{"formula": "hexagonal Na3Bi", "sg": "P63/mmc, No. 194", "expt.": "formation enthalpy = -45.5 kcal/mol (hexagonal, 298 K)", "xc": "PET-OMat-S (machine-learned potential)", "energy of formation [eV per atom]": -0.4}
{"formula": "ordered Hf0.5Zr0.5V2", "sg": "F-43m, No. 216", "case": "(1+1) SL", "xc": "SCAN", "remark": "doubtful: it includes the strain energy of another functional's geometry", "energy of formation [eV per atom]": 0.0}
{"formula": "Cr1 Hf2 N4 Ti1", "sg": "P-3m1, No. 164", "case": "(2+2) SL", "xc": "PBE", "energy of formation [eV per atom]": -1.1}
{"formula": "Cd1 Hg2 Pb1 Se4", "sg": "P3m1, No. 156", "case": "(2+2) SL", "xc": "PBEsol", "energy of formation [eV per atom]": -0.3}
{"formula": "Ag2AlGaTe4", "sg": "P3m1", "case": "1 + 1 superlattice", "xc": "PET-MAD-S 1.6 (machine-learned potential)", "energy of formation [eV per atom]": -0.3}
{"formula": "Co1 Mn1 Ni1 Pt1", "sg": "Pmmm, No. 47", "xc": "PET-OMat-S (machine-learned potential)", "energy of formation [eV per atom]": -0.2}
{"formula": "Al1 As1 Sc1 Ta1", "sg": "Pm, No. 6", "xc": "PBEsol", "energy of formation [eV per atom]": -0.5}
{"formula": "PdPtTe2", "sg": "P21/m", "xc": "LDA", "remark": "doubtful: it includes the strain energy of another functional's geometry", "energy of formation [eV per atom]": -0.3}
{"formula": "ordered PbS0.5Se0.5", "sg": "P4/nmm, No. 129", "xc": "PBE", "remark": "doubtful: it includes the strain energy of another functional's geometry", "energy of formation [eV per atom]": -0.5}
{"formula": "Al1 In3 N2 Sb2", "sg": "Pmm2, No. 25", "xc": "revTPSS", "remark": "doubtful: it includes the strain energy of another functional's geometry", "energy of formation [eV per atom]": 0.1}
{"formula": "Al2 La1 O6 Y1", "sg": "R-3, No. 148", "case": "(2+2) SL", "xc": "BLYP", "energy of formation [eV per atom]": -3.5}
{"formula": "Ag2AuAs", "sg": "Cmcm", "xc": "r2SCAN", "remark": "doubtful: it includes the strain energy of another functional's geometry", "energy of formation [eV per atom]": 0.0}
{"formula": "Ge2 Mo1 Si2 W1", "sg": "Cmmm, No. 65", "case": "(1+1) SL", "xc": "r2SCAN", "energy of formation [eV per atom]": -0.2}
{"formula": "Mo2W2S4Se3Te", "sg": "Pm", "case": "2 + 2 superlattice", "xc": "r2SCAN+D3(BJ)", "energy of formation [eV per atom]": -0.8}
{"formula": "TaWN", "sg": "R3m", "case": "1 + 1 superlattice", "xc": "LDA", "energy of formation [eV per atom]": -0.7}
{"formula": "Ge1 Pt2 Si1 Ti2", "sg": "P-4m2, No. 115", "case": "(2+2) SL", "xc": "LDA", "energy of formation [eV per atom]": -1.0}
{"formula": "Pb1 Se1 Sn1 Te1", "sg": "P4/mmm, No. 123", "xc": "PET-OMat-S (machine-learned potential)", "energy of formation [eV per atom]": -0.4}
{"formula": "CsSnI2Br perovskite", "sg": "P4/mmm, No. 123", "xc": "PBEsol", "energy of formation [eV per atom]": -1.2}
{"formula": "C1 N1 Nb1 Ta1", "sg": "P3, No. 143", "case": "(2+2) SL", "xc": "PET-MAD-S 1.6 (machine-learned potential)", "energy of formation [eV per atom]": -0.8}
{"formula": "S1 Se1 Sr1", "sg": "Cmmm, No. 65", "case": "(1+1) SL", "xc": "optB88-vdW", "remark": "doubtful: it includes the strain energy of another functional's geometry", "energy of formation [eV per atom]": -1.4}
{"formula": "Co2 Ge1 Ni2 Si3", "sg": "Pm, No. 6", "xc": "r2SCAN", "remark": "doubtful: it includes the strain energy of another functional's geometry", "energy of formation [eV per atom]": -0.4}
{"formula": "BaCaNb2O6", "sg": "Amm2", "xc": "MACE-MPA-0 (machine-learned potential)", "energy of formation [eV per atom]": -2.9}
{"formula": "As2 Mg3", "sg": "Pn-3m, No. 224", "expt.": "As2 Mg3 (cubic, Ia-3): formation enthalpy = -0.873 eV/atom", "xc": "PBE+D3(BJ)", "remark": "doubtful: it includes the strain energy of another functional's geometry", "energy of formation [eV per atom]": -0.4}
{"formula": "Al2 Ga1 P3", "sg": "P3m1, No. 156", "xc": "MACE-MPA-0 (machine-learned potential)", "energy of formation [eV per atom]": -0.6}